crystal	symmetry	theory	result
Y3MnNi8	R3m	r2SCAN meta-GGA	average formation energy E_f for a vacancy set 1.14 eV
CuC₂N₃H₂	P1̄	r2SCAN+rVV10	ρ 2.73 g/cm3; signed distance to the hull of all other phases (positive above) 212 meV/atom; cohesive energy 4.76 eV atom⁻¹